Computed values

We ran PBE+D3(BJ) on Mo3S4Se4Sn in Pmm2 and found that its lattice constant a is 3.244 Å, its lattice constant b is 12.37 Å, its lattice constant c is 5.961 Å, its density is 5.907 g/cm³, its mean distance to the nearest neighbour is 2.471 Å and its shortest distance from Se to its first shell of neighbours is 2.538 Å. When the tungsten tin oxide WSnO4 in P4/mmm (-1.2% equibiaxial strain in (110)) is calculated with GGA-PBE, the lattice constant a is 3.547 Å, the lattice constant c is 5.062 Å, the density is 9.556 g/cm³, the mean distance to the nearest neighbour is 2.147 Å, the shortest distance from O to its first shell of neighbours is 2.131 Å and the longest distance from O to its first shell of neighbours is 2.701 Å.